Within HSE06@PBE, trigonal InAlN$_2$ (P3m1) (ε$_{biax}$ = -1% in the (0001) plane) is found to have a theoretical direct band gap of 2.020 eV. Experiment gives Al0.5In0.5N (alloy, wurtzite, P63mc) an optical gap of 2.56 eV (film, sputtered on sapphire, degenerate n-type 10^20-10^21 cm-3, Burstein-Moss shifted).
Within EAM (force field), CsCl-type CoFe is found to have a G$_{Hill}$ of 68.37 GPa, a VRH-averaged elastic modulus E of 182.9 GPa, a C$_{11}$ of 221.8 GPa, a C$_{12}$ of 170.8 GPa, a C$_{44}$ of 129.0 GPa and an isotropic Poisson ratio (VRH) of 0.338.
Within r²SCAN, HfZr3O8 (Cmmm) (at 6 GPa) is found to have a theoretical bandgap of 4.00 eV.
Within GLLB-SC, trigonal W$_4$SeTe$_7$ (P3m1) is found to have an electron effective mass of 0.50 mₑ.
Within r²SCAN+rVV10, cubic Ag$_2$NiSn (Fm-3m) (at p = 12 GPa) is found to have a theoretical bandgap of 0.00 eV.
Within PBEsol, 1T-PdTe$_2$ (under uniaxial strain of +1% in the [1-100] direction) is found to have a min. optical phonon freq. at Γ (imag. as negative) of 75.90 cm⁻¹.
Within PBE, Hg2Zn2S3Se (P3m1) (+1.2% biaxial strain in the (11-20) plane) is found to have a strain perpendicular to the (11-20) plane of -1.208 %.
Sc3In2N5 (I4/mmm) (-3% biaxial strain in the (001) plane, other dimensions held) was studied in PBE0, where its theoretical bandgap equals 1.88 eV.